First-principles data

Formula	Space group	Case	Theory	Remark	Result	measured
Zr6MoTe2	P-62m	-	r2SCAN+rVV10	-	energy of formation -0.50 eV/atom	-
monoclinic Tl2CuCdScTe4	Cm	-	phonons at Γ and the response to a field (r2SCAN)	-	static permittivity, as AMSET was given it 28.0; polar phonon's effective energy 12 meV	-
monoclinic RbVCl6	C2/c	(101) surface	r2SCAN+rVV10	-	surface energy 0.22 J/m2	-
orthorhombic OsTe3	Pnnm	-	r2SCAN+rVV10	-	volume 25.9 Å³/atom	-
anatase-type ZrO2	-	-	HSE06 with spin-orbit coupling	-	excess of the least direct gap over the band gap by HSE06 with spin-orbit coupling 0.22 eV; narrowing of HSE06's band gap by spin-orbit coupling 0.00 eV	-
monoclinic Pd2TiO6	C2/m	-	DFT (r2SCAN)	-	density 5.81 g/cm³; energy above competing phases 21 meV/atom; cohesive energy 4.71 eV/atom	-
Mo2C	Pbcn	-	DFT (LDA)	-	density 9.40 g/cm³; energy above competing phases -50 meV/atom; states at Fermi level 0.53 per eV per atom	density = 9.18 g/cm³ (orthorhombic, 298 K)
tetragonal HfCu4Si2	P42/mnm	-	DFT (r2SCAN)	-	net moment 0.00 μB/atom	-
monoclinic Tl2V3O7	Cm	-	r2SCAN+U	the magnetic order is undecided	net moment 0.00 μB/atom	-
Li2CuVS4	P-42m	-	DFT (r2SCAN)	-	energy of formation -1.08 eV/atom	-
Mg4HfN4	P-1	-	hybrid DFT (HSE06)	-	computed least direct gap 2.49 eV	-
trigonal Co2GaGe2	P-3m1	-	DFT (r2SCAN)	-	resistivity at 300 K of a square wire 8 nm wide in r2SCAN, with any correction for spin-orbit coupling 24.7 μΩ cm; Drude lifetime of the electrons at 300 K in r2SCAN, with any correction for spin-orbit coupling 24.7 fs; phonon-limited resistivity at 77 K by Ziman's formula in r2SCAN, with any correction for spin-orbit coupling 1.70 μΩ cm; plasma energy in r2SCAN, with any correction for spin-orbit coupling 3.99 eV; rise of the phonon-limited resistivity with temperature at 300 K in r2SCAN, with any correction for spin-orbit coupling 0.370 % per K; ratio of the highest to the lowest resistivity by direction in r2SCAN, with any correction for spin-orbit coupling 1.94	-
NaScTiO4	Pnma	-	DFT (r2SCAN)	-	computed least direct gap 3.04 eV	-
tetragonal TbPbSn2	P4/mmm	-	r2SCAN+rVV10	4f moments left out	net moment 0.00 μB/atom	-
rhombohedral V2IrC	R-3m	-	DFT (r2SCAN)	-	volume 11.4 Å³/atom	-
3R-WS2	R3m	-	hybrid DFT (HSE06)	-	computed band gap 1.60 eV	optical gap = 2.07 eV (3R)
trigonal CsCu3O2	P-3m1	temperature: 600, bands: hse06, carriers: holes, doping: 19	strained cells' stresses (r2SCAN+U)	-	longitudinal modulus, as AMSET was given it 36 GPa	-
tetragonal InGa6N7	I-4m2	temperature: 300	hybrid DFT (HSE06)	-	lattice thermal conductivity in its best direction at 300 K by the Boltzmann equation in HSE06 112.54 W/(m K); mean lattice thermal conductivity with one isotope of each element at 300 K by the Boltzmann equation in HSE06 115.73 W/(m K); share of the heat-carrying phonons' scattering that is by four-phonon collisions at 300 K by the Boltzmann equation in HSE06 4.8 %; free path beyond which half of the heat is carried at 300 K by the Boltzmann equation in HSE06 150.3 nm; lattice thermal conductivity along a at 300 K by the Boltzmann equation in HSE06 112.54 W/(m K); lattice thermal conductivity along b at 300 K by the Boltzmann equation in HSE06 112.54 W/(m K)	-
hexagonal BaCa2Bi3	P-62m	-	isotropic Eliashberg theory in r2SCAN	-	superconducting temperature by isotropic Eliashberg theory in r2SCAN 0.0 K	-
rhombohedral In3SnO6	R-3	-	r2SCAN+rVV10	-	volume 13.7 Å³/atom	-
CsPrMgCd2S5	P3m1	carriers: electrons	PBEsol, with HSE06's band energies	-	acoustic phonons' share of the electrons' resistance, to the nearest 5% 0.00 %; electrons' density-of-states mass on HSE06's bands 0.31 mₑ	-
CdIn6As4Se4	F-43m	temperature: 600, bands: hse06, carriers: holes, doping: 19	strained cells' stresses (r2SCAN+rVV10)	-	longitudinal modulus, as AMSET was given it 75 GPa	-
cubic HgAl2O4	Fd-3m	-	DFT (r2SCAN)	-	net moment 0.00 μB/atom	-
hexagonal Ti4B2C2O	P-6m2	-	phonons alone in r2SCAN, at 300 K	-	mean free path of electrons at 300 K in r2SCAN 11.8 nm	-